{"formula": "GeBi4Te7", "sg": "P-3m1", "case": "+1.2% uniaxial strain along [11-20]", "measured": "GeBi4Te7 (P-3m1): electron mass = 0.27 m_e (conductivity mass, strongly degenerate n-type, reflectivity)", "xc": "LDA", "mean electron mass [electron masses]": 0.10}
{"formula": "macedonite (PbTiO₃)", "case": "+1.6% uniaxial deformation along [110]", "xc": "PET-OMat-S+D3(BJ) (machine-learned potential)", "lowest optical phonon at the zone centre (negative if imaginary) [cm⁻¹]": 81.10}